crystal	symmetry	case	functional	remark	result
ordered Zr₀.₅Ti₀.₅GeSi	C2, No. 5	-	rSCAN	doubtful: it includes the strain energy of another functional's geometry	formation energy per atom -0.45 eV per atom
Al₃AsSb₂	Imm2, No. 44	-	WC	doubtful: it includes the strain energy of another functional's geometry	formation energy per atom -0.23 eV per atom
La₄Fe₂Zn₂BC	I4/mmm, No. 139	-	MACE-MPA-0 (machine-learned potential)	-	lowest zone-centre optic mode frequency (negative when imaginary) -55.57 cm⁻¹
ordered Cd₀.₇₅Hg₀.₂₅SnS	Cm, No. 8	uniaxial ε_[001] = +2%, ε_⊥ = 0	DFT-r2SCAN	-	density of electronic states g(E) within roughly 0.4 eV on either side of the Fermi level 0.198 states/eV per atom
ordered CuGaTe₀.₅Se₁.₅	C2, No. 5	-	DFT-HSE06	-	calculated VBM–CBM gap 1.30 eV
ordered Sc₀.₅Al₀.₅N	P-4m2, No. 115	-	SCAN	-	volume per atom 12.3 Å^3/atom
InAlBP3	Pmn21	-	DFT-PBEsol	without LO-TO splitting	ω_max(Γ) 673 cm⁻¹
LiTaRuGe	F-43m, No. 216	fixed LiTaRuSn cell	DFT-HSE06	-	calculated smallest valence-to-conduction band gap at the same k-point 2.067 eV
NaHSe	P2₁/m, No. 11	-	CAM-B3LYP	-	bulk modulus B 17 GPa
ZnGeO₃	C2/c, No. 15	-	DFT (LDA)	doubtful: it includes the strain energy of another functional's geometry	formation energy per atom -1.82 eV per atom
InGaAsBi	P3m1, No. 156	fixed InGaPBi cell	DFT-HSE06	-	calculated VBM–CBM gap 0.00 eV
LiZnSbO₄	I-4, No. 82	-	DFT-PBEsol	-	average electron effective mass 0.39 m_e
RuSeF	P3m1	on the lattice of RuSF	DFT (LDA)	-	calculated VBM–CBM gap 0.00 eV
ordered CuIn₀.₅Ga₀.₅S₂	I-4, No. 82	fixed Cu₂InGaSe₄ cell	DFT (LDA)	-	calculated VBM–CBM gap 0.00 eV
Rb₂CdF₂Br₂	I4/mmm, No. 139	-	DFT-PBEsol	-	volume per atom 25.1 Å^3/atom
PbZn₃S₄	I-42m, No. 121	-	TASK	-	hole effective mass (harmonic mean over directions) 1.017 m_e